[PBEsol on HSE06 geometries] ZnO (zinc(II) oxide), missing O atom neighboring a missing Zn atom, charge +2, spin 1, about Cs symmetry, nucleus: Zn with 4 O at 1.93 to 2.00 Å, 2.0 Å from the atom with the most spin, mean of 2 alike (remark: the isotropic part lacks core polarization): isotropic ⁶⁷Zn hyperfine coupling a = -7.66 MHz, axial ⁶⁷Zn hyperfine coupling b (A∥ = a + 2b) = -0.99 MHz
[DFT-HSE06] InGaZnO4 [P2/m], Mg on Zn's site next to Zn on Ga's site, Ga and Zn ordered in rows, charge 0, spin 1/2, about C1 symmetry, nucleus: Zn with 4 O at 1.94 to 1.99 Å, part of the defect, 2.54 Å from the atom with the most spin (remark: the isotropic part lacks core polarization): isotropic ⁶⁷Zn hyperfine coupling a = -19.0 MHz, axial ⁶⁷Zn hyperfine coupling b (A∥ = a + 2b) = 2.05 MHz